Calculated properties

We ran r²SCAN on F solute at the CSL-matched Ir(111)‖Ti(0001) interface (preferred site, one solute per 1.02 nm², interface cell of 16:13 surface cells, relative rotation 13.9°, strain applied to Ti 2.7% and 2.7%) (remark: an idealized interface, with no sites tried inside the Ti; the interface's composition is only metastable; a lower structure may exist; a lower, rearranged form isn't counted) and found that its d_min(F-Ti) at the F solute is 2.01 Å, its magnetic moment of the F solute (Hirshfeld) is 0.00 Bohr magnetons and its Voronoi polyhedral volume of the F solute atom is 12.2 Å3.
We ran r²SCAN on interstitial F at the coincidence interface of C54 TiSi2(001) with bcc Ta(110) (most stable site, one solute atom per 1.18 nm², matched at 6:15 surface cells, rotated by 10.7°, Ta strained by 1.6% and 0.2%, with a the shortest axis and c the longest) (remark: an idealized interface, with no sites tried inside the Ta) and found that its d_min(F-Ti) at the F solute is 2.02 Å, its d_min(F-Ta) at the F solute is 2.32 Å, its d_min(F-Si) at the F solute is 2.47 Å, its Bader charge of the F solute is -0.86 e and its Voronoi polyhedral volume of the F solute atom is 12.4 Å3.